Calculated properties

* monoclinic HfTa2Nb2C5 (No. 8), neutral missing C atom (site 5 of 5), 30-atom supercell, elemental reference states: GGA-PBE (remark: doubtful: it includes the strain energy of another functional's geometry) formation energy E_f 0.52 eV
* α-NaAlO2, neutral missing Al atom, +1.2% biaxial strain in the (0001) plane of the ordered structure, 28-atom supercell, referenced to the pure elements: GGA-PBE formation energy E_f 11.23 eV
* triclinic Li3Mg2 (No. 2), neutral missing Li atom (next to 10 Li and 4 Mg), Li-rich limit, 35-atom supercell: PET-OMat-S (machine-learned potential) formation energy E_f 0.65 eV
* marcasite-type RuAs2, neutral As-on-Ru antisite defect, Ru-rich limit, 24-atom supercell: r²SCAN formation energy E_f 5.06 eV